Simulation summary

amorphous SiO₂ with a surface OH concentration of 4.1 per nm², reaction O-H* + O-Ni(acac)* → (O)2Ni* + Hacac (later ligand exchange; following O-H* + Ni(acac)2 → O-Ni(acac)* + Hacac; the grafted Ni is bonded to one O, one OH and one Si of the surface), lateral cell area of 1.45 nm² by RPBE//r2SCAN+rVV10 (remark: r2SCAN+rVV10 missed its lab check on barriers; a second program differs on some of this step's energies; a spin crossing wasn't calculated; a structure isn't fully relaxed; one patch of a glass that a learned potential made) → activation energy barrier (E_a) 0.71 eV, reverse reaction barrier relative to the adsorbed product state 0.04 eV
(2×1) Si(100) with one bromine atom chemisorbed on each atom of the surface dimers, etch step (*Si)2(*SiBr)SiBr + HF(g) → (*Si)2SiBrF + *SiHBr (HF breaking the Si-Si dimer bond), 1.18 nm² slab model by RPBE//r2SCAN+rVV10 (remark: r2SCAN+rVV10 missed its lab check on barriers) → forward barrier from the adsorbed state 2.01 eV, ΔE‡ measured from the separated reactants 2.34 eV, activation energy of the reverse reaction 1.77 eV, overall E_a (max. rise from any state to a later state) 2.34 eV
Ge(100)-(2×1), with one H on each dimer atom, etch step (*Ge)2(*GeH)Ge• + NF3(g) → (*Ge)2(*GeH)GeF + NF2(g) (the dangling bond taking F from NF3), 1.28 nm² cell by RPBE//r2SCAN+rVV10 (remark: r2SCAN+rVV10 missed its lab check on barriers; semilocal DFT tends to lower or remove radicals' barriers) → forward barrier from the adsorbed state 0.05 eV, ΔE‡ measured from the separated reactants 0.15 eV, activation energy of the reverse reaction starting from the adsorbed products 2.11 eV, effective barrier (largest energy rise from an earlier to a later state along the pathway, including desorption) 0.15 eV